Calculated properties

Crystal & Space group & Case & Functional & Result \\
\hline
In4WO5 & P-1 & - & r2SCAN & calculated density 7.47 g/cm3; energy relative to competing phases 57 meV/atom; cohesive energy 4.68 eV atom⁻¹; density of states at the Fermi level 0.20 per eV per atom \\
Cu9Ta16O48 & Fmmm, orthorhombic & - & r2SCAN & calculated density 8.24 g/cm3; energy relative to competing phases 4 meV/atom; cohesive energy 6.63 eV atom⁻¹; density of states at the Fermi level 0.20 per eV per atom \\
MoAu5P4 & P4/mmm, tetragonal & - & r2SCAN+rVV10 & calculated density 11.55 g/cm3; energy relative to competing phases 209 meV/atom; cohesive energy 3.94 eV atom⁻¹; density of states at the Fermi level 0.32 per eV per atom \\
IrTaO4 & Cmmm, orthorhombic & - & r2SCAN & calculated density 10.72 g/cm3; cohesive energy 6.42 eV atom⁻¹; density of states at the Fermi level 0.163 per eV per atom \\
InSi & Cmc21, orthorhombic & - & r2SCAN & calculated density 4.96 g/cm3; cohesive energy 3.51 eV atom⁻¹; density of states at the Fermi level 0.22 per eV per atom \\
CuAuTa2Se5 & Pm & - & r2SCAN+rVV10 & calculated density 8.45 g/cm3; energy relative to competing phases 117 meV/atom; cohesive energy 4.83 eV atom⁻¹; density of states at the Fermi level 0.23 per eV per atom \\
CaFe15As32 & C2/m, monoclinic & - & r2SCAN & calculated density 6.96 g/cm3; energy relative to competing phases 91 meV/atom; cohesive energy 3.51 eV atom⁻¹; density of states at the Fermi level 0.23 per eV per atom \\
Ba2Ni2O5 & Aea2, orthorhombic & - & r2SCAN+U & calculated density 4.68 g/cm3; energy relative to competing phases 191 meV/atom \\
CuBi3 & P-3, trigonal & - & r2SCAN+rVV10 & calculated density 9.77 g/cm3; energy relative to competing phases 95 meV/atom; cohesive energy 2.85 eV atom⁻¹; density of states at the Fermi level 0.33 per eV per atom \\
LiBeTiF7 & R3, rhombohedral & - & r2SCAN & calculated density 2.15 g/cm3; energy relative to competing phases 25 meV/atom; cohesive energy 5.13 eV atom⁻¹ \\
ScAg3Sb2 & P4mm, tetragonal & - & r2SCAN+rVV10 & calculated density 8.01 g/cm3; energy relative to competing phases 48 meV/atom; cohesive energy 3.55 eV atom⁻¹; density of states at the Fermi level 0.29 per eV per atom \\
ZnGeC & P1, triclinic & spin polarization neglected & r2SCAN & calculated density 4.94 g/cm3; cohesive energy 4.24 eV atom⁻¹; density of states at the Fermi level 0.15 per eV per atom \\
Tm2GeTe4 & P4122 & - & r2SCAN+rVV10 & calculated density 6.95 g/cm3; energy relative to competing phases 60 meV/atom \\
HfTa2O7 & P21/c, monoclinic & - & r2SCAN+rVV10 & calculated density 9.23 g/cm3; energy relative to competing phases 15 meV/atom; cohesive energy 7.67 eV atom⁻¹ \\
NiPd2Au2 & C2/m, monoclinic & - & r2SCAN & calculated density 14.47 g/cm3; energy relative to competing phases 76 meV/atom; cohesive energy 3.95 eV atom⁻¹; density of states at the Fermi level 0.62 per eV per atom \\
Ba2Cu2Se3 & Pbam, orthorhombic & - & r2SCAN & calculated density 5.77 g/cm3; energy relative to competing phases 21 meV/atom; cohesive energy 4.19 eV atom⁻¹ \\
YBiS3 & C2, monoclinic & spin polarization neglected & r2SCAN+rVV10 & calculated density 5.60 g/cm3; cohesive energy 4.59 eV atom⁻¹ \\
Zr2TiO6 & P-1, triclinic & - & r2SCAN & calculated density 4.51 g/cm3; energy relative to competing phases 55 meV/atom; cohesive energy 7.23 eV atom⁻¹ \\
TiTaCr & P4122, tetragonal & - & r2SCAN & calculated density 9.88 g/cm3; energy relative to competing phases 66 meV/atom; cohesive energy 5.31 eV atom⁻¹; density of states at the Fermi level 0.71 per eV per atom \\
CsNa2YBi2 & P-4 & - & r2SCAN & calculated density 4.81 g/cm3; energy relative to competing phases 31 meV/atom; cohesive energy 2.64 eV atom⁻¹ \\
Sc2VTe5 & C2/m, monoclinic & - & r2SCAN+rVV10 & calculated density 5.64 g/cm3; energy relative to competing phases 83 meV/atom; cohesive energy 4.26 eV atom⁻¹; density of states at the Fermi level 0.22 per eV per atom \\
K2GeSiB6 & R3m, rhombohedral & - & r2SCAN & calculated density 3.08 g/cm3; energy relative to competing phases 42 meV/atom; cohesive energy 4.83 eV atom⁻¹ \\
LiHg2Ni4AlO8 & P2/m, monoclinic & - & r2SCAN+U & calculated density 7.87 g/cm3; energy relative to competing phases 78 meV/atom \\
K2Na3B3 & P4/mmm, tetragonal & - & r2SCAN & calculated density 1.21 g/cm3; energy relative to competing phases 70 meV/atom; cohesive energy 2.92 eV atom⁻¹; density of states at the Fermi level 0.31 per eV per atom \\